When the (11-20) facet of Co3FeNi4 (R3m) (6.1 Å thick layer) is calculated with DFT (r2SCAN), the magnetic moment is 1.5 μB/atom. When Ni3Ta (P6_3/mmc) is calculated with r2SCAN+SOC, the density of electronic states g(E) within roughly 0.4 eV on either side of the Fermi level is 0.498 states/eV per atom. When beta-Al2TiO5 (Cmcm) is calculated with GW (G0W0 from r2SCAN), the computed widest gap in the density of states around E_F is 5.660 eV and the computed HOMO-LUMO gap is 5.660 eV. We ran hybrid DFT (HSE06) on Sc substituting for Sr in Ba2SrCl6 (Immm) (1 in 4) and found that its computed widest gap in the density of states around E_F is 4.018 eV, its computed HOMO-LUMO gap is 2.327 eV, its total spin moment m_s of the cell is 1 Bohr magnetons and its largest local spin magnetic moment μ_spin is 0.824 Bohr magnetons. When the (101) facet of Ba2H2Te (I4/mmm) (12.4 Å thick layer) is calculated with HISS+SOC, the computed band gap is 2.3 eV. We ran hybrid DFT (HSE06) on the (11-20) surface of TaNb2C2 (R-3m) (7.8 Å film) (remark: doubtful: it includes the strain energy of another functional's geometry) and found that its surface energy σ is 3.5 J/m2. Experiment gives undoped Cu2MgS4Si (orthorhombic, Pmn21) a band gap of 3.2 eV. When Pt substituting for Mg in wurtz-stannite Cu2MgS4Si (substituted fraction x = 1/4) is calculated with revTPSS, the computed widest gap in the density of states around E_F is 1.445 eV and the computed HOMO-LUMO gap is 0.000 eV. As measured, Au (Fm-3m) has a mean surface energy of 1.35 J/m² (solid-vapor interface). We ran hybrid DFT (HSE06) on the (311) facet of body-centered cubic gold (12.2 Å thick layer) (remark: doubtful: it includes the strain energy of another functional's geometry) and found that its surface energy σ is 0.8 J/m2. When a neutral Ti vacancy (site 2 of 3) in Ti5MoCo4 (P4/mmm) (40-atom cell, from the pure elements) is calculated with DFT (r2SCAN), the E_f is 2.7 eV. When the (010) facet of Br2F3Tl5 (C2/m) (8.6 Å thick layer) is calculated with HSE03+SOC, the computed E_g^dir is 3.269 eV. When the (100) facet of AlNi7 (I4/mmm) (8.7 Å thick layer) is calculated with GAM (remark: doubtful: it includes the strain energy of another functional's geometry), the surface energy σ is 2.3 J/m2. We ran rev-vdW-DF2 on the (110) facet of Cu2MgY (Fm-3m) (11.6 Å thick layer) (remark: doubtful: it includes the strain energy of another functional's geometry) and found that its surface energy σ is 1.2 J/m2. When Ge substituting for In in Al3B2InP6 (P1) (substituted fraction x = 1/4) is calculated with DFT (r2SCAN), the substitution energy E_sub is 0.7 eV. We ran DFT (PBEsol) on the (111) facet of Ag3Te (Pm-3m) (9.8 Å thick layer) and found that its surface energy σ is 0.5 J/m2. We ran DFT (PBEsol) on Ta substituting for Hf (8-fold site) in Hf5CuPb3 (P63/mcm) (5% Ta) and found that its density of electronic states g(E) within roughly 0.4 eV on either side of the Fermi level is 0.704 states/eV per atom. We ran r2SCAN+SOC on the (001) facet of LaRuSn (C2/m) (19.9 Å thick layer) and found that its density of electronic states g(E) within roughly 0.2 eV on either side of the Fermi level is 0.428 states/eV per atom. We ran HISS on vanadium substituting for Sn (6-fold site) in Pt2Sn3 (P6_3/mmc) (V doping level: 16.7%) and found that its density of electronic states g(E) within roughly 0.4 eV on either side of the Fermi level is 0.363 states/eV per atom, its spin polarization near E_F is 5.24 %, its total spin moment m_s of the cell is 2.398 Bohr magnetons and its largest local spin magnetic moment μ_spin is 2.623 Bohr magnetons. When Mg substituting for Zn in Al6FeZn2 (P31m) (substituted fraction x = 1/12) is calculated with HSEsol, the density of electronic states g(E) within roughly 0.4 eV on either side of the Fermi level is 0.305 states/eV per atom. Experimentally, undoped TiO2 (phase not stated) has a band gap of 3.0 eV (298 K). We ran hybrid DFT (HSE06) on Y substituting for Ti in baddeleyite-type TiO2 (P21/c) (25% Y) (remark: doubtful) and found that its computed widest gap in the density of states around E_F is 2.433 eV. When a neutral Ir-on-Sn antisite defect (4-fold site) in Ir4Sn3Sr2Zn (P-4m2) (30-atom host supercell, chemical potentials taken from the elemental phases) is calculated with DFT (PBEsol), the E_f is 1.6 eV. We ran DFT (r2SCAN) on the (100) surface of SrSeO3 (P21/m) (4.2 Å film) and found that its mean nearest-neighbour (NN) spacing is 1.855 Å, its height difference between the highest and lowest nuclei in the film is 2.590 Å and its min. internuclear distance is 1.697 Å. We ran HISS on SnTi2 (P6_3/mmc) and found that its density of electronic states g(E) within roughly 0.4 eV on either side of the Fermi level is 0.379 states/eV per atom. We ran mBEEF on Zn substituting for Au in AuGaLa6 (C2/m) (substituted fraction x = 1/4) and found that its density of electronic states g(E) within roughly 0.4 eV on either side of the Fermi level is 0.975 states/eV per atom. When the (100) facet of lead metastannate (C2/m) (6.3 Å thick layer) is calculated with DFT (LDA) (remark: doubtful: it includes the strain energy of another functional's geometry), the surface energy σ is 0.4 J/m2.